formula, symmetry, system, functional, remark, result
zincblende GaAs, -, "(V_As + Zn_Ga) complex, charge +2, atom: Zn with 3 As at 2.38 Å, part of the defect", PBEsol ΔSCF on r²SCAN geometries, "such values missed their lab check, which had only other elements; one k-point can split like atoms by about 0.3 eV", Zn 2p core-level binding energy shift relative to substitutional Zn on the Ga site in charge state -1 1.11 eV
reaction Al(C2H5)(dmap)* → Al(C2H5)* + dmap* on Al/Cu-terminated θ-CuAl2(101), -, dmap: 1-dimethylamino-2-propoxide, rev-vdW-DF2, this method puts whole depositions too far uphill, ΔrE for separately adsorbed species 0.45 eV
reaction iPr-amd* → CH3CH(CH3)NCCH3* + CH3CH(CH3)N* on Al-terminated Ni2Al3(10-11), -, "iPr-amd: N,N'-diisopropylacetamidinate", r²SCAN+rVV10//rev-vdW-DF2, not checked against measurements, ΔrE for separately adsorbed species -0.97 eV
parallel MoSi2N4 bilayer with the top layer sliding from AbBcBbA BcCaCcB to AbBcBbA CaAbAaC stacking, -, "under a normal load of 2 GPa, stacking sequence read from the bottom, uppercase = anion", r²SCAN+rVV10, not checked against measurements, "lattice constant (fixed at the monolayer value) 2.891 angstrom; electrostatic potential step change (top − bottom, in vacuum) -373.3 mV; switchable out-of-plane polarization P_2D (half the absolute change in dipole per area) 1.653 pC/m; interlayer sliding barrier 19.39 meV per unit cell; areal sliding energy barrier 2.680 meV/Å²; max. interlayer shear stress 805 MPa"
amorphous SiO2 on amorphous InGaZnO4 (model 2), -, Zn atom (bonded to 3 O at 1.93 to 2.09 Å and 1 N at 1.95 Å; bonded to the added N; 1.4 Å into the amorphous InGaZnO4 from the interface) at an O vacancy with added N (charge -1; 2.2 Å into the amorphous InGaZnO4 from the interface) in a stack, PBEsol ΔSCF on HSE06 geometries, atoms' shifts narrowly missed their lab check; one small model of the interface; includes a wider rearrangement of the stack, "EB − ⟨EB⟩ for Zn 2p (average taken inside the amorphous InGaZnO4 without the defect) -0.15 eV; Zn 2p core-level shift in the initial-state approximation, relative to the average for atoms inside the amorphous InGaZnO4 in the absence of the defect -0.14 eV; final-state shift ΔEFS(Zn 2p) vs. the mean line inside a-InGaZnO4 without the defect -0.01 eV"
reaction Ti(C6H6)2* → Ti(cyclo[CCHCHCHCHCH])(C6H6)* + H* on Si-terminated C54-TiSi2(111) precovered with 8.8 Si per nm², -, lateral cell area: 1.82 nm², harmonic transition-state theory on optB88-vdW//rev-vdW-DF2, "the same calculation in rev-vdW-DF2 missed its lab check on clean surfaces' barriers; the search may have missed a lower arrangement of the layer; may be too fast, as any rise to the separated fragments isn't counted", lg(k_fwd/s⁻¹) at 200 °C 1.1; lg(k_fwd/s⁻¹) at 300 °C 3.2; lg(k_fwd/s⁻¹) at 400 °C 4.6; log10 of the reaction probability per incident gas molecule at 300 °C 0.0
cubic CaF2, -, "(H_i + H_i) complex, charge 0, D3d symmetry, local vibrational mode: the 2nd highest of 3, mainly a rattling of the whole H2 molecule, 2-fold degenerate", HSE06 at r²SCAN's lattice, -, harmonic frequency 723 cm^-1
single Zr atom adsorbed on Mo(100), -, -, RPBE, the same calculation in r2SCAN+rVV10 missed its lab check on barriers, Ea for hopping along the fast-diffusion direction 0.807 eV
TiBr4 adsorbed on Al-terminated Al3Ti(110) precovered with 17.9 Ti per nm², -, 1.4 nm² cell, rev-vdW-DF2, the surface itself rearranges; the program warned about an electronic state; the layer rearranges into a lower form than its reference; a pose with a barely broken bond is lower; an adsorbed state may be short-lived; it may split as it lands, adsorption-induced work function shift Δφ 0.12 eV; highest adsorbate normal-mode frequency (harmonic approximation) 196 cm^-1
Bi_5 cluster on the clean InP(110) surface, -, "best structure from the search, no reaction with the substrate", DFT-PBEsol, the same calculation in r2SCAN+rVV10 missed its lab check; may include a change of the surface itself, "−E_form per atom of the adsorbed cluster, relative to isolated adatoms (positive = stable) 0.69 eV; adatom detachment energy (one atom, final state an isolated adatom) 0.39 eV; Eb = (E_slab + n E_atom − E_cluster/slab)/n 2.83 eV; reaction energy for dissociation into adsorbed fragments of 3 and 2 atoms 1.31 eV"
the aqueous cleavage of the Si-O bond of Si(OH)3-OH by water, -, "6 further explicit waters, in pure water, associative path", ωB97M-V/C-PCM//B3LYP-D4, this method missed its lab check; the change with temperature is unreliable, log10 of the Eyring rate constant per bond (s⁻¹) in pure water at 80 °C -1.7; log10 of the Eyring rate constant per bond (s⁻¹) in pure water at 160 °C -1.0
gaseous SiF2(NEt2), -, name: (diethylamido)difluorosilicon, G0W0@ωB97X-D3(BJ)//ωB97X-D3(BJ), not checked against measurements, "ionisation energy of occupied level 7, counted from the highest, degenerate levels grouped 13.5 eV; ionisation energy of occupied level 8, counted from the highest, degenerate levels grouped 13.9 eV; ionisation energy of occupied level 9, counted from the highest, degenerate levels grouped 14.8 eV; ionisation energy of occupied level 10, counted from the highest, degenerate levels grouped 14.9 eV; ionisation energy of occupied level 11, counted from the highest, degenerate levels grouped 14.9 eV; ionisation energy of occupied level 12, counted from the highest, degenerate levels grouped 15.3 eV"
Hf, "P6_3/mmc, hexagonal", Sb dissolved, PBEsol on r²SCAN geometries, the same calculation in r2SCAN missed its lab check on differences between solutes, "activation energy for vacancy-mediated diffusion at equilibrium, referenced to the most stable site 3.07 eV"
sinoite (Si2N2O), -, "point defect V_N, charge +3, atom: N with 4 Si at 1.79 to 2.04 Å, 4.5 Å from the defect", r²SCAN ΔSCF, "such values missed their lab check; metastable, as the same atoms form a lower defect; a lower, rearranged state exists", change in nitrogen 1s binding energy from its perfect-crystal value 2.64 eV; initial-state contribution to the N 1s core-level shift relative to the perfect crystal 2.96 eV; final-state relaxation contribution to the N 1s BE shift from the perfect-lattice value -0.32 eV
the reaction Al(CH3)3F* → Al(CH3)3* + F* on Al-terminated Al3Ta(110) precovered with 8.6 C per nm², -, 1.4 nm² cell, RPBE//rev-vdW-DF2, the surface itself rearranges; the layer rearranges into a lower form than its reference; the layer has a lower arrangement that the search missed; counts from the reactant's rearranged layer; may include a further rebuilding of the surface; further bonds break past the saddle, reaction barrier measured from the adsorbed reactant 0.91 eV
zincblende GaP, -, "point defect B_i, charge state +1", DFT-PBEsol, "from a small supercell, whose images affect the defect strongly", smallest eigenvalue of the on-site force-constant matrix of B 4.6 eV/Å²; on-site force constant of B along the intermediate principal axis 16.8 eV/Å²; maximum principal value of the onsite force-constant tensor Φii of the boron atom 25.7 eV/Å²
4H-SiC, P63mc, "vacancy of Si next to interstitial O, on the quasi-cubic site of Si, net spin 1 μB at charge -1 and 0 μB at charge -2, in a metastable form at charge -1", DFT-HSE06, the same atoms are lower as another defect, "ΔQ in the one-dimensional configuration coordinate diagram (-1/-2) 0.78 amu^½ Å; max. atomic displacement, -1/-2 0.07 angstrom"
Ge, "Fd-3m, cubic", "ordered Se-for-Ge substitution (1 per 16 Ge sites), F-43m Ge15Se cell, zero net charge, (111)[11-2] shear deformation with all other strains free to relax", RPBE, -, shear stress (true) at 1.4% applied shear strain 0.31 GPa; shear stress (true) at 3.5% applied shear strain 0.75 GPa; shear stress (true) at 7% applied shear strain 1.37 GPa; shear stress (true) at 10.5% applied shear strain 1.88 GPa; shear stress (true) at 14% applied shear strain 2.31 GPa; shear stress (true) at 17.5% applied shear strain 2.67 GPa
amorphous indium gallium zinc oxide with an atomic ratio of In:Ga:Zn = 1:1:2, -, "Zn atom (bonded to 5 O at 2.03 to 2.43 Å), pristine, quenched model 8", r²SCAN with semicore states, such values missed their lab check; a learned potential made the glass, ⁶⁷Zn quadrupole coupling constant (C_Q) 31.4 MHz
an N dangling bond (backed by two Ga and one Al) with added H near the interface of Si3N4 on the polar faces of Al0.25Ga0.75N, -, "1.0 Å into the Al0.25Ga0.75N from interface 2, the N face, (000-1), of Al0.25Ga0.75N against Si3N4", HISS, one site in one model; the defect moves or rebonds away from this site; a lower structure may be missing; not checked against measurements, energy cost of removing the bound H as a free atom with EF at mid-gap of Al0.25Ga0.75N 3.59 eV; binding energy relative to an isolated H atom with the Fermi level at the conduction band minimum of Al0.25Ga0.75N (positive = bound) 1.28 eV
MoSi2, "I4/mmm, tetragonal", "brittle cleavage along a (001) sheet of Zr solutes occupying Mo lattice sites, C11b-type structure, Zr coverage 2.44 nm⁻² (1 per 4 in-plane primitive cells), neutral supercell, cut across a 1.33 Å interplanar gap, both faces Si-terminated", r²SCAN+rVV10 on r²SCAN geometries, not checked against measurements, "change in relaxed ideal work of fracture per Zr atom (energy at the new surface minus that in the bulk, negative if embrittling) -1.81 eV; relative change in relaxed cleavage energy compared with the pristine crystal -12.9 %; ideal work of separation to form two relaxed surfaces 4.77 J m-2"
"SiH2(GeH3)–GeH3 + H2O (aqueous Si–Ge cleavage, SiGe cluster model)", -, "in neat water with 6 additional explicit waters, associative route", B3LYP-D4/C-PCM, this method missed its lab check; ωB97M-V's barriers for Ge and SiGe are far above those from measured etch rates, Gibbs free energy increase at 25 °C between the two points that define the ωB97M-V barrier 114.4 kJ mol⁻¹
Br2-induced oxidation in water of the Cd–S linkage in a Cd(OH)(H2O)2–SH cluster representing CdS, -, "3 extra explicit H2O, [etchant] = 1 M, multistep oxidation pathway", r²SCAN-D4/SMD//B3LYP-D4, this method missed its lab check; includes the metal's uptake of water; the metal may hold too few waters, "Gibbs energy of the fourth transition state relative to the separated reactants (Cd-O forms and Cd-S breaks, 25 °C) -125.7 kJ/mol; ΔGPC relative to isolated reactants (T = 25 °C) -152.2 kJ mol⁻¹"
ZrCl2I2 + HI → ZrClI3 + HCl protolysis transition state in the gas phase, -, reaction path with spin multiplicity 1, ωB97X-D3(BJ), -, length of the developing hydrogen–chlorine bond 1.60 angstrom; Mayer bond order of the incipient H···Cl bond 0.39